DFT results

Within HSE, monoclinic ordered MgLaCuSi1.5Ge0.5 in #5 is found to have an E_f of -0.54 eV/atom.